tetragonal Ca₂BeN₂ [#139], with the lattice vectors of Sr₂BeN₂ by DD-RSH-CAM => calculated band-gap energy 2.07 eV
Ag3SO4F [P-43m] by hybrid DFT (HSE06) => softest optical mode frequency at q = 0 (negative if unstable) 42.63 1/cm
Ga2TeSe [R-3m], +1.5% shear strain between [11-20] and [1-100] by DFT (PBEsol) (remark: doubtful: the differences between the cells may be largely numerical noise or rounding) => direction-averaged ωp 7.383 eV, directionally averaged resistivity–mean free path product 10.13 10⁻¹⁶ Ω m²
tetragonal Ca₂SeTe [#123] by DFT-LDA => ΔHf -1.95 eV/atom
orthorhombic Ca₃Mn₂O₅ [#71] by WC (remark: doubtful: it includes the strain energy of another functional's geometry) => ΔHf -2.61 eV/atom
orthorhombic NbNi₂ [#63] by AM05 => calculated band-gap energy 0.00 eV
cubic VFeCoAl [#216] by PBEsol+DMFT => largest screened d-shell local moment in the paramagnetic phase 0.459 Bohr magnetons, largest equal-time local magnetic moment of any d shell 1.798 Bohr magnetons, m*/m_band 1.713
cubic NaMoIn₂F₆ [#225] by DFT (r2SCAN) (remark: doubtful) => orientationally averaged effective hole mass (harmonic average) 7.941 m_0
tetragonal ZrTiNi₂Cu₂In₂ [#115] by MACE-MPA-0 (machine-learned potential) (remark: without LO-TO splitting) => highest phonon wavenumber at q = 0 (without LO–TO splitting) 215 1/cm
tetragonal Lu₂PdAg [#123], ε_[110] = +1.5%, uniaxial by hybrid DFT (HSE06) => volume per atom 21.8 Å3/atom
C40 CrSi₂ [#180], ε_[0001] = -3.6%, uniaxial by PBE0-1/3 => calculated minimum vertical band gap 2.889 eV; vs experimental value: unstrained CrSi2 (P6222): smallest direct gap 0.67 eV (optical absorption)
trigonal Mg₃Pb₃Se₅Te [#156] by PBEsol0+SOC => calculated band-gap energy 1.74 eV
chalcopyrite LiInTe₂ [#122] by r²SCAN+D3(BJ) => volume per atom 32.6 Å3/atom
orthorhombic AlB₂N₃ [#36], 12 GPa by DFT (PBEsol) => calculated minimum vertical band gap 4.246 eV
tetragonal Ba₂BeN₂ [#139], ε_[100] = -1.5%, uniaxial by DD-RSH-CAM+SOC => calculated minimum vertical band gap 2.082 eV
orthorhombic Co₂Al₂SiGe [#74] by DFT (PBEsol) => DOS near EF (about ±0.4 eV) 0.474 states/eV per atom, spin polarisation near the Fermi level 9.49 %, Hill shear modulus 74.73 GPa, aggregate Young's modulus Y (VRH) 188.7 GPa, highest Γ-point phonon frequency of the simulation cell 413.4 1/cm, maximum local spin moment 0.373 Bohr magnetons
hexagonal Cr₃N [#182], under biaxial strain of -1.5% in the (0001) plane by PBEsol+DMFT => calculated band-gap energy 0.00 eV
orthorhombic Rb₂Cu₂HfS₄ [#21] by hybrid DFT (HSE06) => volume per atom 25.0 Å3/atom
tetragonal LiVPd₂ [#123] by optB86b-vdW (remark: doubtful: it includes the strain energy of another functional's geometry) => ΔHf -0.30 eV/atom
trigonal Ba₃Au₂Zn₂As₄ [#164], ε_[11̄00] = +3%, uniaxial by BLYP => strain-induced change in total energy 5.054 meV atom⁻¹, uniaxial stress (tension positive) 1.987 GPa
Pd7Tl [I4/mmm] by DFT (r2SCAN) => volume per atom 15.7 Å3/atom
monoclinic BiFeO₃ [#6] by CHGNet 0.3.0 (machine-learned potential) (remark: not the ground state; without LO-TO splitting) => highest phonon wavenumber at q = 0 (without LO–TO splitting) 481 1/cm; vs experimental value: BiFeO3 (rhombohedral R3c): highest zone-centre phonon 525 cm⁻¹ (bulk sample, E mode, Raman spectroscopy)
zinc-blende HgSe, under biaxial strain of -1% in the (110) plane by SCAN => calculated band-gap energy 0.00 eV; vs experimental value: unstrained HgSe (F-43m): band gap 0.0 eV (zero-gap material)
trigonal Mg₂HgZn₃S₆ [#156] by DFT (r2SCAN) => softest optical mode frequency at q = 0 (negative if unstable) 24.60 1/cm, lattice thermal conductivity at room temperature, averaged over x, y and z 3.624 W/mK, phonon thermal conductivity perpendicular to the c-axis at room temperature 5.060 W/mK, mean κ_lat of the monoisotopic crystal at room temperature 3.781 W/mK
hexagonal WMo₂AlC₂ [#194] by LAK => DOS near EF (about ±0.4 eV) 0.641 states/eV per atom
CdZn4Se5 [R3m], -2.25% biaxial strain in the (0001) plane by DFT (PBEsol) => volume per atom 22.7 Å3/atom
Zr2AgGa [P4/mmm] by hybrid DFT (HSE06) => DOS near EF (about ±0.2 eV) 0.628 states/eV per atom, mean magnitude of the group velocity on the Fermi surface 4.451 10⁵ m/s
chalcopyrite ZnSnP₂ [#122], 2 GPa by M06-HF => calculated minimum vertical band gap 5.798 eV; vs experimental value: ZnSnP2 (I-42d) at ambient pressure: band gap 1.66 eV (298 K, direct)
rhombohedral Sc₃As₂ [#166] by hybrid DFT (HSE06) => softest optical mode frequency at q = 0 (negative if unstable) 99.68 1/cm
orthorhombic PdNO₂Br₆ [#65], 1.5 GPa by HSE06+D3(BJ) (remark: without LO-TO splitting) => highest phonon wavenumber at q = 0 (without LO–TO splitting) 2463 1/cm
orthorhombic Mg₂Ru₃In [#65] by DFT (r2SCAN) => softest optical mode frequency at q = 0 (negative if unstable) -115.1 1/cm
Ba2MgS3 [P-3m1] by hybrid DFT (HSE06) => softest optical mode frequency at q = 0 (negative if unstable) 65.40 1/cm